First-principles data

| Compound | System | Method | Remark | Energy of the adsorbed products relative to the separated reactants [eV] | Energy of the separated products relative to the separated reactants [eV] |
|---|---|---|---|---|---|
| amorphous HfO2 with 6.7 OH/nm² | reaction [C3H7O]* + HfCl4 → Cl* + [C3H7O]HfCl3 at a full inhibitor layer of isopropanol (bound by iPrOH + OH* → C3H7O* + H2O; 5.0 per nm²), 1.19 nm² cell | rev-vdW-DF2//r2SCAN+rVV10 | not checked against measurements; one patch of a glass that a learned potential made; other bonds change too | -0.58 | 0.09 |